DFT results

MACE-MPA-0 (machine-learned potential) run on alumina (Al2O3) [R3m] finished: formation energy = -3.08 eV/atom [expt.: Al2O3 (α, R-3c): formation enthalpy -1669.8 kJ/mol, or -3.4613 eV/atom (298 K)]
SevenNet-0 (machine-learned potential) run on BN [P-6m2], started as WC type (remark: doubtful: it includes the strain energy of another functional's geometry) finished: formation energy = 1.34 eV/atom [expt.: BN (hexagonal (graphite-like), P63/mmc): formation enthalpy -254 kJ/mol]